Simulation summary

According to scalar-relativistic r²SCAN, an isolated Ar⁰–W⁰ atom pair (interaction energy as a fraction of the bare internuclear repulsion, lowest state identified) (remark: not checked against measurements) has a screening function (0.3 Å apart) of 0.121, a screening function (0.35 Å apart) of 0.0941, a screening function (0.4 Å apart) of 0.0743, a screening function (0.45 Å apart) of 0.0587, a screening function (0.5 Å apart) of 0.0468 and a screening function (0.6 Å apart) of 0.0310.

At the ωB97M-V/SMD//B3LYP-D4 level, the first transition state in the aqueous cleavage of the Si-O bond of Si(OH)2(O⁻)-OSiH3 (a cluster model of SiO2 in an alkali) by acid hydrolysis with H3O⁺ (3 further explicit waters, etchant at 1 mol/L, associative path; at this point: Si-O forms) shows a Si-O Wiberg bond order (bond to the leaving group) of 0.65, an intrinsic atomic orbital charge on the central Si of 1.90 e, an intrinsic atomic orbital charge on the leaving O of -1.03 e and a Si-O Wiberg bond order (forming bond) of 0.24.